| Compound | Space group | System | Functional | Remark | Result | experimental value |
|---|---|---|---|---|---|---|
| InAlN2 | Cm | +3% uniaxial strain along [100], other dimensions held | HSE06+D3(BJ) | - | computed direct band gap 2.385 eV | Al0.5In0.5N (alloy, wurtzite, P63mc): optical gap = 2.56 eV (film, sputtered on sapphire, degenerate n-type 10^20-10^21 cm-3, Burstein-Moss shifted) |
| WMoS<sub>2</sub>Se<sub>2</sub> | - | nanosheet, +1.6% biaxial strain in its plane | PET-OMAD-S (machine-learned potential) | without LO-TO splitting | highest-frequency Γ mode without LO–TO splitting 422 1/cm | - |
| Bi<sub>2</sub>FeAlO<sub>6</sub> | P4/mmm, #123 | at 3 GPa | PBE | doubtful | magnetization M 0.25 μ_B/atom | - |
| Ge<sub>2</sub>Bi<sub>2</sub>Te<sub>5</sub> | Cm, #8 | - | PBE | - | computed energy band gap 0.21 eV | - |
| VW<sub>3</sub>Ge<sub>4</sub>Si<sub>4</sub> | Imm2, #44 | - | PBE | - | ΔH<sub>f</sub> -0.14 eV/atom | - |
| Zr<sub>2</sub>FeBiTe<sub>2</sub> | P-4m2, #115 | +3% biaxial strain in the (001) plane, other dimensions held | MACE-MPA-0 (machine-learned potential) | - | ΔE vs. the undeformed cell 20.44 meV/atom; average in-plane stress (σ<sub>xx</sub> + σ<sub>yy</sub>)/2 (tensile > 0) 4.373 GPa | - |
| Sn<sub>8</sub>Se<sub>7</sub>Te | C2/m, #12 | - | HSEsol | - | computed energy band gap 0.00 eV | - |
| MgZnGe<sub>2</sub>O<sub>6</sub> | R3, #146 | - | PBEsol | - | C<sub>13</sub> 88.24 GPa; C<sub>33</sub> 270.6 GPa; C<sub>44</sub> 55.63 GPa; ν<sub>H</sub> 0.303; polycrystalline longitudinal sound velocity 7.148 km s⁻¹; transverse elastic wave velocity in the polycrystal 3.803 km s⁻¹ | - |